DFT results

## silanol-terminated SiO2 (α-cristobalite, (101) face) with 4.9 single ≡Si–OH sites per nm², Ga atom (in C4H10GaO3; bonded to O and C, and to 2 O of the surface) of the adsorbed product of the step O-GaEt2* + O3 → O-GaEt(OOOEt)* (earlier: GaEt3 binds at O-H and loses Et as C2H6), areal coverage of 0.61 per square nanometer
PBEsol ΔSCF on r²SCAN+rVV10 geometries results
remark: its lab check passed, but had no case like this; its calibration, in a metal, may not carry over; the product may have lower forms
EB(Ga 2p3/2) (adsorbate-free surface E_vac = 0, calibrated to one experimental line): 1123.16 eV

## bare (010) β-Ga2O3, surface Ga atom (bonded to 3 O, and to S of the adsorbate; 0.1 Å below the adsorbate-free surface's top heavy atom) beside intact adsorbed EtSH, areal coverage of 0.73 per square nanometer
HSE06 ΔSCF on r²SCAN+rVV10 geometries results
remark: its lab check passed, but had no case like this; the surface is metastable, as it has a lower form; its calibration, in a metal, may not carry over; at best metastable, as a reacted form is lower
EB(Ga 2p3/2) (adsorbate-free surface E_vac = 0, calibrated to one experimental line): 1123.02 eV

## pristine Al(111), Ga atom (in C2H6Ga; bonded to 2 C, and to 3 Al of the surface) of the adsorbed product of the step GaMe3 → GaMe2* + Me*, areal coverage of 0.91 per square nanometer
PBEsol ΔSCF on r²SCAN+rVV10 geometries results
remark: its lab check passed, but had no case like this; its calibration, in a metal, may not carry over; the product may have lower forms
Ga 2p3/2 core-level binding energy (CLBE, Fermi-level reference, aligned to one measured peak): 1116.24 eV

## clean GaN(10-10), surface Ga atom (bonded to 3 N, and to Mo of the adsorbate; level with the adsorbate-free surface's top heavy atom) beside intact adsorbed Mo(CO)6, areal coverage of 1.01 per square nanometer
PBEsol ΔSCF on r²SCAN+rVV10 geometries results
remark: its lab check passed, but had no case like this; its calibration, in a metal, may not carry over
EB(Ga 2p3/2) (adsorbate-free surface E_vac = 0, calibrated to one experimental line): 1122.41 eV

## bare Si0.5Ge0.5(100) in the p(2×2) buckled-dimer reconstruction, Ga atom (in C4H10Ga; bonded to 2 C, and to Ge of the surface) of reacted GaEt3 (split into C4H10Ga (on Ge) and C2H5 (on Si)), areal coverage of 0.82 per square nanometer
HSE06 ΔSCF on r²SCAN+rVV10 geometries results
remark: its lab check passed, but had no case like this; one random arrangement of the alloy; its calibration, in a metal, may not carry over; other products may be lower
EB(Ga 2p3/2) (adsorbate-free surface E_vac = 0, calibrated to one experimental line): 1121.93 eV